Computed values

Task: estimate the r²SCAN+rVV10 result for CoSc2O (space group R-3m, no. 166).
Answer: density of states within about 0.2 eV of the Fermi level 0.687 states/eV per atom and mean Fermi velocity 3.018 10⁵ m/s

Q: What does r2SCAN give for VB2 (space group R-3m, no. 166)?
A: The density of states within about 0.2 eV of the Fermi level is 0.180 states/eV per atom.

Task: estimate the r2SCAN result for RhRu6Pt (space group P-6m2, no. 187) (on the lattice of RhCo6Pt).
Answer: elastic constant C33 1170 GPa, elastic constant C44 226.9 GPa, Poisson's ratio (Hill average) 0.309, longitudinal speed of sound in a polycrystal 7.960 km/s, transverse speed of sound in a polycrystal 4.185 km/s and elastic Debye temperature 611.7 K

Q: What does r²SCANh give for Sn2MgO3 (space group Pmn2_1, no. 31) (+2% biaxial strain in the (001) plane)?
A: The computed smallest direct gap is 2.382 eV and the median energy of the optical transitions is 5.158 eV.